DFT results

Heusler Ni2VSn
functional: PBE
formation energy from the elements: -0.11 eV/atom